Simulation summary

We ran r2SCAN on an O atom (bonded to 1 In, 1 Ga and 1 Zn; 3.63 Å from the defect) at interstitial H (charge -1; as H on metal; nearest metals Ga at 1.7 Å, Zn at 1.8 Å, Ga at 2.5 Å, In at 2.9 Å and In at 3.2 Å) in a-InGaZnO4 obtained at a quenching rate of 3 K ps⁻¹ (remark: such values missed their lab check; a learned potential made the glass; usually not the lowest form at this charge) and found that its quadrupole coupling C_Q of ¹⁷O is -4.88 MHz and its field-gradient asymmetry η is 0.76. When an O atom (bonded to 2 In and 1 Ga; 1.89 Å from the defect) at interstitial H (charge +1; as a hydroxyl; nearest metals In at 2.4 Å, Ga at 2.6 Å, In at 2.7 Å, In at 2.9 Å and Ga at 3.2 Å) in amorphous indium-gallium oxide (3:1 In:Ga) is calculated with r2SCAN (remark: such values missed their lab check; a learned potential made the glass), the quadrupole coupling C_Q of ¹⁷O is 2.74 MHz and the field-gradient asymmetry η is 0.60. When an O atom (bonded to 1 In, 1 Ga and 2 Zn; 3.93 Å from the defect) at interstitial H (charge +1; as a hydroxyl; nearest metals Zn at 2.3 Å, Zn at 2.6 Å, In at 2.6 Å, In at 2.6 Å and Ga at 2.8 Å) in amorphous indium gallium zinc oxide with an atomic ratio of In:Ga:Zn = 5:1:3 is calculated with HSE06 on r2SCAN geometries (remark: such values missed their lab check; a learned potential made the glass), the quadrupole coupling C_Q of ¹⁷O is -2.71 MHz. When an O atom (bonded to 2 In and 1 Ga at 1.81 to 2.14 Å) in amorphous indium gallium zinc oxide with an atomic ratio of In:Ga:Zn = 3:1:1 (sample 2, generated by quenching, no defect introduced) is calculated with r2SCAN with semicore states (remark: such values missed their lab check; a learned potential made the glass), the quadrupole coupling C_Q of ¹⁷O is 3.37 MHz. When an O atom (bonded to 1 In, 1 Ga and 1 Zn; 2.76 Å from the defect) at an O vacancy holding one H (charge +1; as H on metal; the missing O was bonded to 1 In, 1 Ga and 2 Zn; nearest metals Ga at 1.9 Å, Zn at 2.0 Å, Zn at 2.4 Å, In at 2.8 Å and Zn at 3.6 Å) in amorphous In-Ga-Zn oxide (In:Ga:Zn = 1:3:6) is calculated with r2SCAN (remark: such values missed their lab check; a learned potential made the glass), the quadrupole coupling C_Q of ¹⁷O is 4.35 MHz and the field-gradient asymmetry η is 0.49. We ran r2SCAN on an O atom (bonded to 1 In, 1 Ga and 2 Zn at 1.91 to 2.33 Å) in amorphous indium gallium zinc oxide with an atomic ratio of In:Ga:Zn = 4:2:3 (sample 4, generated by quenching, no defect introduced) (remark: such values missed their lab check; a learned potential made the glass; the sign means little, as η is near 1) and found that its quadrupole coupling C_Q of ¹⁷O is -2.31 MHz and its field-gradient asymmetry η is 0.94. When an O atom (neighbours Zn at 1.89 Å (which has 4 O), In at 2.05 Å (4 O), In at 2.08 Å (5 O); 3.48 Å from the defect) at interstitial H (charge -1; as H on metal; nearest metals Zn at 1.7 Å, In at 2.0 Å, Ga at 2.9 Å, Zn at 2.9 Å and Zn at 3.2 Å) in amorphous indium gallium zinc oxide with an atomic ratio of In:Ga:Zn = 3:1:2 is calculated with HSE06 on r2SCAN geometries (remark: such values missed their lab check; a learned potential made the glass; usually not the lowest form at this charge), the quadrupole coupling C_Q of ¹⁷O is 6.56 MHz and the field-gradient asymmetry η is 0.13. When an O atom (bonded to 1 In, 1 Ga and 1 Zn; 2.74 Å from the defect) at an O vacancy (charge +2; the missing O was bonded to 4 In; nearest metals In at 2.1 Å, In at 2.2 Å, In at 2.6 Å, In at 2.9 Å and In at 3.5 Å) in amorphous indium gallium zinc oxide with an atomic ratio of In:Ga:Zn = 2:1:1 is calculated with LAK on r2SCAN geometries (remark: such values missed their lab check; a learned potential made the glass), the quadrupole coupling C_Q of ¹⁷O is 2.80 MHz. We ran r2SCAN on an O atom (bonded to 2 In and 2 Ga; 3.89 Å from the defect) at interstitial H (charge -1; as a hydroxyl; nearest metals Ga at 2.3 Å, In at 2.6 Å, Ga at 2.7 Å, In at 3.0 Å and Ga at 3.5 Å) in amorphous indium-gallium oxide (2:1 In:Ga) (remark: such values missed their lab check; a learned potential made the glass; it may ionize in a larger cell; metals trap two of the electrons, and in HSE06 such forms are almost never as stable as charge +1; includes a lasting rearrangement of the glass) and found that its quadrupole coupling C_Q of ¹⁷O is 4.23 MHz and its field-gradient asymmetry η is 0.69. We ran r2SCAN on an O atom (bonded to 1 In, 1 Ga and 2 Zn; 1.99 Å from the defect) at an O vacancy (charge +2; the missing O was bonded to 2 In, 1 Ga and 1 Zn; nearest metals Zn at 2.0 Å, Ga at 2.4 Å, In at 2.4 Å, In at 2.4 Å and Zn at 3.2 Å) in amorphous indium gallium zinc oxide with an atomic ratio of In:Ga:Zn = 2:1:2 (remark: such values missed their lab check; a learned potential made the glass; includes a lasting rearrangement of the glass) and found that its quadrupole coupling C_Q of ¹⁷O is -2.08 MHz and its field-gradient asymmetry η is 0.50. When an O atom (bonded to 2 In and 1 Ga; 2.86 Å from the defect) at interstitial H (charge +1; as a hydroxyl; nearest metals Ga at 2.6 Å, In at 2.6 Å, Ga at 2.7 Å, In at 2.8 Å and In at 3.0 Å) in amorphous indium gallium zinc oxide with an atomic ratio of In:Ga:Zn = 2:3:1 is calculated with r2SCAN (remark: such values missed their lab check; a learned potential made the glass), the quadrupole coupling C_Q of ¹⁷O is 4.70 MHz and the field-gradient asymmetry η is 0.69. We ran r2SCAN on an O atom (bonded to 4 Zn; 2.85 Å from the defect) at an O vacancy holding one H (charge +1; as H on metal; the missing O was bonded to 1 In, 1 Ga and 2 Zn; nearest metals Ga at 1.9 Å, Zn at 2.0 Å, In at 2.5 Å, Zn at 2.6 Å and Zn at 3.3 Å) in amorphous indium gallium zinc oxide with an atomic ratio of In:Ga:Zn = 1:1:4 (remark: such values missed their lab check; a learned potential made the glass) and found that its quadrupole coupling C_Q of ¹⁷O is -2.50 MHz and its field-gradient asymmetry η is 0.62. We ran LAK on r2SCAN geometries on an O atom (bonded to 4 In; 3.38 Å from the defect) at an O vacancy holding one H (charge +1; as H on metal; the missing O was bonded to 4 In; nearest metals In at 2.0 Å, In at 2.3 Å, In at 2.6 Å, In at 2.7 Å and Ga at 3.4 Å) in amorphous indium gallium zinc oxide with an atomic ratio of In:Ga:Zn = 10:1:1 (remark: such values missed their lab check; a learned potential made the glass) and found that its quadrupole coupling C_Q of ¹⁷O is 3.15 MHz. When an O atom (bonded to 1 Ga and 2 Zn; 2.71 Å from the defect) at interstitial H (charge +1; as a hydroxyl; nearest metals Zn at 2.2 Å, Zn at 2.4 Å, Ga at 2.4 Å, Zn at 2.5 Å and Zn at 2.5 Å) in amorphous indium gallium zinc oxide with an atomic ratio of In:Ga:Zn = 1:3:2 is calculated with r2SCAN (remark: such values missed their lab check; a learned potential made the glass), the quadrupole coupling C_Q of ¹⁷O is 4.21 MHz and the field-gradient asymmetry η is 0.56. When an O atom (bonded to 4 Zn; 2.98 Å from the defect) at an O vacancy (charge +2; the missing O was bonded to 4 Zn; nearest metals Zn at 2.1 Å, Zn at 2.3 Å, Zn at 2.3 Å, Zn at 2.4 Å and Zn at 2.9 Å) in amorphous gallium-zinc oxide (1:5 Ga:Zn) is calculated with LAK on r2SCAN geometries (remark: such values missed their lab check; a learned potential made the glass), the quadrupole coupling C_Q of ¹⁷O is -1.58 MHz. We ran r2SCAN with semicore states on an O atom (bonded to 2 Ga and 1 Zn at 1.77 to 1.88 Å) in amorphous gallium-zinc oxide (5:1 Ga:Zn) (sample 2, generated by quenching, no defect introduced) (remark: such values missed their lab check; a learned potential made the glass) and found that its quadrupole coupling C_Q of ¹⁷O is 5.13 MHz. When an O atom (bonded to 4 In at 2.14 to 2.28 Å) (the higher in coupling of 2 such) in amorphous In2O3 (sample 3, generated by quenching, no defect introduced) is calculated with HSE06 on r2SCAN geometries (remark: such values missed their lab check; a learned potential made the glass; the sign means little, as η is near 1), the quadrupole coupling C_Q of ¹⁷O is -2.01 MHz. We ran HSE06 on r2SCAN geometries on an O atom (bonded to 2 In and 2 Zn; 3.80 Å from the defect) at an O vacancy holding two H (charge 0; as two H on metals; the missing O was bonded to 1 In and 3 Zn; nearest metals Zn at 1.9 Å, Zn at 1.9 Å, In at 2.1 Å, Zn at 2.2 Å and In at 3.6 Å) in amorphous indium gallium zinc oxide with an atomic ratio of In:Ga:Zn = 5:1:6 (remark: such values missed their lab check; a learned potential made the glass) and found that its quadrupole coupling C_Q of ¹⁷O is -3.45 MHz. When an O atom (bonded to 1 In, 2 Ga and 1 Zn; to 1 In and 2 Ga without the defect; 3.22 Å from the defect) at interstitial H (charge +1; as a hydroxyl; nearest metals Ga at 2.2 Å, Ga at 2.5 Å, Ga at 2.7 Å, In at 2.8 Å and Ga at 3.3 Å) in amorphous indium gallium zinc oxide with an atomic ratio of In:Ga:Zn = 2:2:1 is calculated with r2SCAN (remark: such values missed their lab check; a learned potential made the glass), the quadrupole coupling C_Q of ¹⁷O is 3.49 MHz and the field-gradient asymmetry η is 0.86. When an O atom (bonded to 3 Ga; 2.89 Å from the defect) at an O vacancy holding one H (charge -1; as H on metal; the missing O was bonded to 3 Ga; nearest metals Ga at 1.5 Å, Ga at 1.7 Å, Ga at 2.2 Å, Ga at 2.9 Å and Ga at 3.4 Å) in amorphous Ga2O3 is calculated with HSE06 on r2SCAN geometries (remark: such values missed their lab check; a learned potential made the glass; metals trap two of the electrons, and in HSE06 such forms are almost never as stable as charge +1; includes a lasting rearrangement of the glass), the quadrupole coupling C_Q of ¹⁷O is 5.03 MHz. We ran HSE06 on r2SCAN geometries on an O atom (bonded to 2 In, 1 Ga and 1 Zn; 3.92 Å from the defect) at interstitial H (charge +1; as a hydroxyl; nearest metals Ga at 2.5 Å, Ga at 2.5 Å, In at 2.6 Å, Ga at 2.9 Å and Ga at 3.3 Å) in amorphous In-Ga-Zn oxide (In:Ga:Zn = 1:2:1) (remark: such values missed their lab check; a learned potential made the glass) and found that its quadrupole coupling C_Q of ¹⁷O is 1.79 MHz. When an O atom (bonded to 2 In and 1 Zn; 3.36 Å from the defect) at interstitial H (charge -1; as a hydroxyl; nearest metals Ga at 2.3 Å, Zn at 2.4 Å, Zn at 2.5 Å, Ga at 2.6 Å and In at 2.8 Å) in amorphous indium gallium zinc oxide with an atomic ratio of In:Ga:Zn = 1:1:2 is calculated with r2SCAN (remark: such values missed their lab check; a learned potential made the glass; metals trap two of the electrons, and in HSE06 such forms are almost never as stable as charge +1; includes a lasting rearrangement of the glass), the quadrupole coupling C_Q of ¹⁷O is 4.04 MHz and the field-gradient asymmetry η is 0.76. When an O atom (bonded to 2 In and 1 Ga at 1.88 to 2.14 Å) in amorphous indium-gallium oxide (1:1 In:Ga) (sample 3, generated by quenching, no defect introduced) is calculated with r2SCAN (remark: such values missed their lab check; a learned potential made the glass), the quadrupole coupling C_Q of ¹⁷O is 5.64 MHz and the field-gradient asymmetry η is 0.33.